Calculations on an interstitial O2 molecule in amorphous InGaZnO4 of low density (5.24 g/cm³) (at a site beside a void where it rests at charge 0 as a triplet O2 molecule, with O bonded to no metal, and O bonded to no metal) with HSE06 hybrid DFT (remark: a learned potential made the glass; not checked against measurements, and a related check on crystals missed; one site in one model) yield a transition level below conduction band (0/-2) of 0.30 eV, a transition level below conduction band (0/-1) of 0.25 eV and a transition level below conduction band (-1/-2) of 0.35 eV.